First-principles data

Formula	System	Functional	Remark	O K-edge NEXAFS onset shift referenced to the same atom without the defect [eV]	Centre-of-gravity shift of the O K-edge absorption spectrum with respect to the same atom in the defect-free cell [eV]
amorphous InGaZnO4 (cooled at 3 K/ps)	O atom (of a hydroxyl; neighbours In at 2.19 Å (which has 6 O), In at 2.21 Å (6 O), In at 2.26 Å (6 O); H at 1.021 Å; 1.02 Å from the defect) at interstitial H (charge +1; as a hydroxyl; nearest metals Ga at 2.5 Å, Ga at 2.6 Å, In at 2.6 Å, In at 2.7 Å and In at 2.7 Å)	LAK with a full core hole on r2SCAN geometries	such values missed their lab check; a learned potential made the glass	1.63	1.28